Calculated properties

formula	symmetry	case	method	remark	result
ordered GaTe0.125Se0.625S0.25	No. 156	neutral Se vacancy (site 5 of 5), 48 atoms/cell	r2SCAN+D3(BJ)	-	average nearest-neighbor outward relaxation at the defect site -0.302 angstrom; maximum host-atom displacement 0.305 angstrom
CaCuO2	No. 123	Mo-on-Cu substitution, substitution level 1/8	MS-PBEl	-	density of states N(E) averaged over approximately EF ± 0.4 eV 0.252 states/eV per atom
MgAgCl3(11-20) surface	No. 148	13.0-Å-thick slab	HSE06	-	theoretical bandgap 4.38 eV
Pb6S2Se3Te	P-1	-	r2SCAN	-	length of lattice vector a 4.366 angstrom; lattice parameter b 8.741 angstrom; length of lattice vector c 9.764 angstrom
ordered Mg0.5Cd0.5Pt2Ga	No. 65	-	OFR2	doubtful: the cell and its end members may not have kept one structure	mixing enthalpy with respect to I4/mmm MgPt2Ga and I4/mmm CdPt2Ga 4.653 meV per atom
hexagonal delafossite ScCuO2	-	Ir-on-Cu substitution, substitution level 1/8	r2SCAN	-	length of lattice vector a 3.222 angstrom; length of lattice vector c 11.42 angstrom; average distance from the dopant site to its 2 nearest neighbors 1.892 angstrom; ΔV/V (per-atom volumes) 0.957 %
LaPdAuGe2	No. 129	-	PBEsol	-	K0 116 GPa
ordered In0.6Ga0.4N	No. 160	-	PBEsol	-	C33 301.6 GPa; C44 54.26 GPa; Poisson's ratio (Voigt–Reuss–Hill average) 0.312; Vickers hardness (empirical model) 9.715 GPa